DFT results

We ran r²SCAN+rVV10 on the reaction OH* + MeSO3H → O3SMe* + H2O (MeSO3H = methanesulfonic acid) on methyl-terminated amorphous SiO2 with residual OH (2.8 Si-CH3 and 1.4 OH per nm²), a model of SiOCH (surface cell area 1.45 nm²) (remark: this method missed its lab check on barriers; a higher saddle may lie on the way; a lower path may exist; one patch of a glass that a learned potential made; the saddle covers only part of the step; the slab may have a lower form) and found that its activation barrier (from the adsorbed state) is 0.91 eV and its transition-state energy (relative to the separated reactants) is -0.06 eV.
We ran rev-vdW-DF2//r²SCAN+rVV10 on the reaction H2S(g) → SH* + H* (dissociative adsorption) at two neighbouring rebonded atoms at a step's foot (bare Si and bare Si) on otherwise H-saturated Si(001)(2×1) containing rebonded SB steps (4.73 nm² supercell) (remark: r2SCAN+rVV10 missed its lab check on barriers; a lower path may exist; the saddle may be that of another motion) and found that its activation barrier (from the adsorbed state) is 0.02 eV, its transition-state energy (relative to the separated reactants) is -0.72 eV and its reverse barrier is 2.10 eV.
We ran HSE06-D3(BJ)//r²SCAN+rVV10 on the reaction CH3* + H* → CH4(g) (recombinative desorption) at the two atoms of the upper terrace's last dimer (Si-CH3 and Ge-H) on otherwise adsorbate-free Si(001)-(2×1) slab containing rebonded SB steps (4.73 nm² supercell) (remark: r2SCAN+rVV10 missed its lab check on barriers; a structure isn't fully relaxed; its electronic state is in doubt; the steps were kept buckled, though a level form with spins is lower in some methods) and found that its activation barrier is 2.53 eV and its reverse barrier (from the adsorbed products) is 1.17 eV.
When the reaction CH3O3S* + H2O → MeSO3H + OH* at a full inhibitor layer of methanesulfonic acid (bound by MeSO3H + NH2* → CH3SO3* + NH3; 3.4 per nm²) on NH2/NH-terminated amorphous Si3N4 (4.3 NH2/nm², 4.3 NH/nm²) (surface cell area 1.16 nm²) is calculated with r²SCAN+rVV10 (remark: this method missed its lab check on layers' densities and losses; its edge-sharing tetrahedra may be unusually reactive; one patch of a glass that a learned potential made; the slab has a lower form), the activation barrier (from the adsorbed state) is 1.68 eV, the transition-state energy (relative to the separated reactants) is 1.06 eV, the reaction energy (from the separated reactants to the adsorbed products) is -0.54 eV, the reaction energy (from the separated reactants to the separated products) is 0.71 eV, the reaction energy (from the separated reactants to the separated products, with the surface annealed) is 0.56 eV and the desorption energy of the gaseous product is 1.25 eV.